Calculated properties

Compound & Functional & Shortest distance across [Å] & Interface dipole [eV] \\
\hline
Pt$_3$Te$_4$(0001) (R$\bar{3}$m) grown on LaCuOS(001) (P4/nmm) & r²SCAN+rVV10 & 2.46 & 0.29 \\